Calculated properties

chalcopyrite CuAlSe2 in I-42d, (110) surface, 4.0 Å film; RPBE; ionization potential: 5.64 eV
Li2IrGa in F-43m, (110) surface, 10.5 Å film; PBEsol; density of states within about 0.2 eV of the Fermi level: 0.327 states/eV per atom
AgAuPt₂(010) surface in C2/m, 7.0 Å film; LDA; density of states within about 0.2 eV of the Fermi level: 0.754 states/eV per atom
rock-salt PbTe in Fm-3m, (001) surface, 12.9 Å film; HSE06 (remark: doubtful: the k-points may have missed a band edge, or a crossing of bands); electron affinity: 3.27 eV [measured: PbTe (Fm-3m): electron affinity 4.6 eV]
Al₂CuO₄ in I4₁/amd; PBE (remark: doubtful); density of states within about 0.4 eV of the Fermi level: 0.448 states/eV per atom; spin polarisation near the Fermi level: -75.68 %
HgZn2Se3 in Imm2, (100) surface, 8.2 Å film; PBEsol; calculated smallest direct gap: 1.315 eV
cuprite (Cu₂O); PBE+D3(BJ); calculated widest gap near the Fermi level: 0.539 eV; calculated gap between filled and empty levels: 0.539 eV [measured: band gap 2.1 eV (direct)]
ilmenite-type LiNbO3 in R-3, Mg substituting for Li, 1 in 8; PET-OMat-S (machine-learned potential); substitution energy: -1.19 eV
Nb₂CN(11-20) surface in R-3m, 9.5 Å film; PBE; surface energy: 2.55 J/m²
GaAuGeSe₄ in I-4; HSE06@PBE; calculated widest gap near the Fermi level: 1.255 eV; calculated gap between filled and empty levels: 1.255 eV
ordered Si₀.₅Ge₀.₅ in P3m1, V_Si[0] (site 2 of 4), 32-atom cell, Si-rich; PET-OMAD-S (machine-learned potential); defect formation energy: 2.53 eV
ordered Sn₀.₅Ge₀.₂₅Si₀.₂₅(010) surface in Cm, 5.5 Å film; PBEsol; work function: 4.24 eV
Mg2ZnO3 in Immm, (001) surface, 9.1 Å film; PBEsol (remark: doubtful: it includes the strain energy of another functional's geometry); surface energy: 2.15 J/m²
KTlTiF6 in P3m1; SevenNet-0 (machine-learned potential); transverse speed of sound in a polycrystal: 1.342 km/s; elastic Debye temperature: 175.8 K
GaLiS₂(11-20) surface in R3m, 7.2 Å film; HSE06@PBE; electron affinity: 3.09 eV
NiPdGe₂(100) surface in Pmn2₁, 5.2 Å film; PBEsol; surface energy: 1.40 J/m²